First-principles data

Crystal, Symmetry, System, Functional, Calculated bandgap [eV], experiment
tetragonal Rh2ZnIn, P4/mmm, (110)-plane biaxial strain: +1%, DFT-HSE06, 0.00, -
tetragonal KCsMg2As2, P4mm, -, DFT-HSE06, 1.71, -
monoclinic AlBiO3, C2/m, (001)-plane biaxial strain: +2%, GW (G₀W₀@r²SCAN), 4.17, -
orthorhombic InAlB2P4, Pmm2, pressurized to 5 GPa, DFT-HSE06, 0.89, -
monoclinic Sc2InAlGa2N6, Pm, -, evGW0@r²SCAN, 2.18, -
orthorhombic SrHfO3, Imma, lattice parameters set to SrPtO3 values, DFT-HSE06, 5.73, "unstrained SrHfO3 (cubic perovskite, Pm-3m): band gap 6.1 eV"
hexagonal HfNb2, P-62m, -, DFT-HSE06, 0.00, -
tetragonal BaCaSbF, P4/nmm, -, DD-PBE0, 2.08, -
hexagonal Zr2N2Te, P63/mmc, pressurized to 5 GPa, DFT (LDA), 0.00, -
wurtzite MgSe, P63mc, -, DFT-HSE06, 3.66, "MgSe (zinc blende, F-43m): band gap 4.05 eV (300 K)"
tetragonal TiNi2Si2, P4/mbm, lattice parameters set to MoNi2Si2 values, SOGGA11, 0.00, -
monoclinic NaPS2, Cc, -, DFT-r2SCAN, 1.89, -
MgCd2Hg2Se5, I-4m2, -1.2% uniaxial strain along [110], r²SCAN+rVV10+SOC, 0.37, -
orthorhombic Al2Te3, Imm2, -, PBE0, 2.48, Al2Te3 (phase not stated): band gap 2.4 eV
alpha-SrSiO3, -, "(100)-plane biaxial strain: +1.6%, cell clamped out of plane", OFR2, 4.54, -
trigonal Ga2Al2N3As, P3m1, (0001)-plane biaxial strain: +3%, DFT-HSE06, 0.00, -